Computed values

| Crystal | Symmetry | Case | Functional | Calculated band gap E<sub>g</sub> [eV] | experiment |
|---|---|---|---|---|---|
| Fr<sub>2</sub>Te<sub>3</sub> (1 1 0) | Cmc2<sub>1</sub> | thickness t = 20.8 Å | HSE12 | 1.70 | - |
| Hf2Zr2Nb3N7 | C2/m | - | HSE12+SOC | 0.00 | - |
| PdAu<sub>3</sub>Cu<sub>4</sub>Sn<sub>4</sub> | I4mm | - | PBEsol | 0.00 | - |
| Ta5Co | C2/m | (100) surface, 19.2 Å film | HSE12s | 0.00 | - |
| NaH<sub>3</sub>ZnO<sub>3</sub> | P4<sub>2</sub>bc | - | r2SCAN | 3.88 | - |
| strontium hexafluorogermanate (1 1 0) | Fm-3m | thickness t = 5.9 Å | HISS | 8.65 | - |
| YCo<sub>2</sub>Ga<sub>2</sub> (1 0 0) | I4/mmm | thickness t = 8.0 Å | HSEsol | 0.00 | - |
| La<sub>3</sub>NTeSe | P2<sub>1</sub>/m | - | r2SCAN+SOC | 0.00 | - |
| Ti5NbAl6 | Immm | (001) surface, 5.9 Å film | r2SCAN+SOC | 0.00 | - |
| WRh<sub>2</sub>Cu | - | (100) slab, t<sub>film</sub> ≈ 8 Å, surface ∥ parent {110}_tet, Co replacing the outermost Cu | HSE06 | 0.00 | - |
| ordered Rb$_{0.5}$K$_{0.5}$SbS$_2$(100) | C2, #5 | thickness t = 11.4 Å | HSE06 | 2.44 | - |
| RbCo<sub>3</sub>O<sub>6</sub> (0 1 0) | C2/m | thickness t = 8.4 Å | HSE06 | 2.02 | - |
| Sr<sub>2</sub>CaAg<sub>6</sub> | P6/mmm | - | r2SCAN | 0.00 | - |
| ScAg<sub>8</sub> (1 1 0) | I4/mmm | thickness t = 18.3 Å | LDA | 0.00 | - |
| MnNi<sub>2</sub>Zn (1 1 0) | Fm-3m | thickness t = 4.0 Å | PBEsol+DMFT | 0.00 | - |
| Fe<sub>5</sub>Si | P2/m | - | LDA | 0.00 | - |
| NaLiZnSe2 | C2/m | (010) surface, 8.1 Å film | HSE12+SOC | 3.00 | - |
| La<sub>3</sub>Ir<sub>2</sub>PtSn<sub>3</sub> (10-10) | P-62m | thickness t = 19.4 Å | HSE06 | 0.00 | - |
| V<sub>3</sub>CrSe<sub>8</sub> | R-3m | - | HSE06 | 0.00 | - |
| SnAsSe3 | P63mc | sheet, 1 layer | r2SCAN | 0.00 | - |
| Ga<sub>3</sub>Al<sub>3</sub>Sb<sub>2</sub>PAs<sub>3</sub> (0 1 0) | Cm | thickness t = 6.1 Å | GW (G₀W₀@PBEsol) | 1.25 | - |
| Ca<sub>3</sub>Ga<sub>4</sub>Al<sub>2</sub> | C2/m | - | r2SCAN+SOC | 0.00 | - |
| δ-Pd<sub>2</sub>Al<sub>3</sub> | - | - | HSE03+SOC | 0.00 | - |
| dicobalt boride (1 0 0) | I4/mcm | thickness t = 9.8 Å | HSE06 | 0.00 | bulk Co2B (I4/mcm): band gap = 0 eV (a metal, no gap) |
| Po3Bi2 | R-3m | - | r2SCAN+D4 | 0.00 | - |
| quaternary Heusler MnRhCoSn (1 1 0) | - | thickness t = 6.4 Å | r2SCAN | 0.00 | - |
| Zn3In | - | (001) film, about 8 Å thick | LDA | 0.00 | - |
| CaMg<sub>3</sub> (10-11) | P6<sub>3</sub>/mmc | thickness t = 7.9 Å | HSE06 | 0.00 | - |
| Sr<sub>3</sub>In<sub>4</sub>Ge<sub>2</sub> (1 1 0) | C2/m | thickness t = 8.6 Å | HSE06 | 0.00 | - |
| cadmium(II) telluride (1 0 0) | Pmmn | thickness t = 11.5 Å | HSE06 | 2.12 | bulk CdTe (F-43m): band gap = 1.47 eV (direct) |
| IrRhZnAl | P-43m | - | HSE06 | 0.00 | - |
| SrLa<sub>3</sub>Zn<sub>2</sub> | P4/mmm | - | HSEsol | 0.00 | - |